First-principles data

We ran HSE06+D3 on InGaAlTe3 in Cm (+1.6% biaxial strain parallel to (001)) and found that its longest Te bond length in the first coordination shell is 2.856 Å and its lattice strain perpendicular to the (001) planes is -0.435 %.

When Mg3YTe4 in Cmmm (+1% biaxial strain parallel to (001)) is calculated with r2SCAN, the longest Te bond length in the first coordination shell is 3.112 Å and the lattice strain perpendicular to the (001) planes is -0.669 %.

When Cu2HgSiS2TeSe in P1 is calculated with HSE06, the longest Te bond length in the first coordination shell is 2.744 Å.

When AsTe2 in C2/m (-3% [100] uniaxial strain) is calculated with rev-vdW-DF2, the longest Te bond length in the first coordination shell is 2.956 Å and the average lateral strain is 1.470 %.

We ran r2SCAN+D3(BJ) on V2MoTe6 in C2/m (+1.5% [100] uniaxial strain) and found that its longest Te bond length in the first coordination shell is 2.825 Å.

When Ag2Te2Se in C2/m (-3% biaxial strain parallel to (001)) is calculated with r2SCAN, the longest Te bond length in the first coordination shell is 2.882 Å and the lattice strain perpendicular to the (001) planes is 3.443 %.

When Hf2ZrSe4Te2 in Cm (under an applied pressure of 8 GPa) is calculated with r2SCAN+D3(BJ), the longest Te bond length in the first coordination shell is 2.831 Å and the ΔV/V0 is -15.14 %.

We ran r2SCAN on HgPb3Se2Te2 in Cmmm and found that its longest Te bond length in the first coordination shell is 3.258 Å.

When BiSbP2Te6 in Cm (-1.5% biaxial strain in the (100) plane) is calculated with r2SCAN+D3(BJ), the longest Te bond length in the first coordination shell is 3.055 Å and the lattice strain perpendicular to the (100) planes is 1.095 %.

When ordered PdTe0.5Se0.5S in P1 (+0.5% biaxial strain parallel to (001)) is calculated with r2SCAN, the longest Te bond length in the first coordination shell is 2.590 Å and the lattice strain perpendicular to the (001) planes is -0.813 %.

We ran r2SCAN+rVV10 on ZrSnTe10 in Amm2 (under an applied pressure of 2 GPa) and found that its longest Te bond length in the first coordination shell is 4.045 Å and its ΔV/V0 is -8.648 %.

We ran r2SCAN+D3(BJ) on W2MoS4Te2 in Cm (-1% [010] uniaxial strain) and found that its longest Te bond length in the first coordination shell is 2.720 Å and its average lateral strain is 0.220 %.

When Hf3Se4Te2 in C2/m (under an applied pressure of 1.5 GPa) is calculated with r2SCAN+D3(BJ), the longest Te bond length in the first coordination shell is 2.863 Å and the ΔV/V0 is -4.672 %.

When Cd3BeS2Te2 in Pm (+0.75% biaxial strain in the (001) plane) is calculated with HSE06, the longest Te bond length in the first coordination shell is 2.892 Å and the lattice strain perpendicular to the (001) planes is -0.534 %.

We ran r2SCAN+rVV10 on Ge4SeTe3 in Pm (-1.6% uniaxial strain along [100]) and found that its longest Te bond length in the first coordination shell is 3.313 Å and its average lateral strain is 0.334 %.

When La2YBiTe2 in Imm2 is calculated with r2SCAN, the longest Te bond length in the first coordination shell is 3.285 Å.